Simulation summary

Formula	Case	Method	Remark	Result
bare RuAl(110) surface	ordered monolayer of the thiol C12H26S (R-SH → RS* + ½ H2, R = dodecyl), 5.32 × 10¹⁴ molecules/cm², 2 per cell	r2SCAN+rVV10 on rev-vdW-DF2 geometries	not checked against measurements; r2SCAN+rVV10's magnetism here may be an artefact	reaction energy per molecule (from the uncoated surface and the gas, negative if favourable) -3.05 eV; work function of the uncoated surface 4.81 eV
bare Ir(111)	ordered monolayer of the thiol C10H5F17S (R-SH → RS* + ½ H2, R = 1H,1H,2H,2H-perfluorodecyl), 3.14 molecules per nm², 2 per cell	BEEF-vdW on rev-vdW-DF2 geometries	not checked against measurements; a thicker slab probably binds a little more strongly	reaction energy per molecule (from the uncoated surface and the gas, negative if favourable) -2.18 eV
bare (101)-oriented anatase TiO₂ substrate	ordered monolayer of the sulfonic acid C10H5F17O3S (R-SO3H → RSO3* + H*, R = 1H,1H,2H,2H-perfluorodecyl, H* on a surface anion), 2.07 × 10¹⁴ molecules/cm², 2 per cell	BEEF-vdW on rev-vdW-DF2 geometries	not checked against measurements	reaction energy per molecule (from the uncoated surface and the gas, negative if favourable) -2.10 eV
bare Pt(111)	ordered monolayer of the amine C12H27N (R-NH2 → RNH2*, R = dodecyl), 5 molecules per nm², 1 per cell	rev-vdW-DF2	not checked against measurements	reaction energy per molecule (from the uncoated surface and the gas, negative if favourable) -1.83 eV; reaction energy per area (from the uncoated surface and the gas, negative if favourable) -9.1 eV/nm²; work function of the uncoated surface 5.98 eV
adsorbate-free Pd(111) surface	ordered monolayer of the phosphonic acid C12H27O3P (R-PO(OH)2 → RPO3H* + ½ H2, R = dodecyl), 4.36 × 10¹⁴ molecules/cm², 2 per cell	r2SCAN+rVV10 on rev-vdW-DF2 geometries	not checked against measurements; r2SCAN+rVV10's magnetism here may be an artefact; without spin, though the layer may be magnetic	reaction energy per molecule (from the uncoated surface and the gas, negative if favourable) -2.14 eV
bare GaN(10-10) surface	ordered monolayer of the sulfonic acid C4H10O3S (R-SO3H → RSO3* + H*, R = butyl, H* on a surface anion), 2.43 × 10¹⁴ molecules/cm², 2 per cell	r2SCAN+rVV10 on rev-vdW-DF2 geometries	not checked against measurements	reaction energy per molecule (from the uncoated surface and the gas, negative if favourable) -4.39 eV
bare TiN(100)	ordered monolayer of the sulfonic acid C6H6O3S (R-SO3H → RSO3* + ½ H2, R = phenyl), 3.2 molecules per nm², 2 per cell	rev-vdW-DF2	not checked against measurements	reaction energy per molecule (from the uncoated surface and the gas, negative if favourable) -2.99 eV; reaction energy per area (from the uncoated surface and the gas, negative if favourable) -9.6 eV/nm²; work function of the uncoated surface 3.18 eV
unpassivated (110) face of rutile-structured SnO₂	ordered monolayer of the carboxylic acid C12H24O3 (R-COOH → RCOO* + H*, R = 11-hydroxyundecyl, H* on a surface anion), 3.11 × 10¹⁴ molecules/cm², 2 per cell	optB88-vdW on rev-vdW-DF2 geometries	not checked against measurements; sensitive to the slab's thickness	reaction energy per molecule (from the uncoated surface and the gas, negative if favourable) -3.71 eV